Calculated properties

- 3R-gallium selenide, sheet, 1 monolayer: PBE0@PBE ionisation energy 6.70 eV; vs expt.: GaSe (phase not stated): ionisation energy 5.4 eV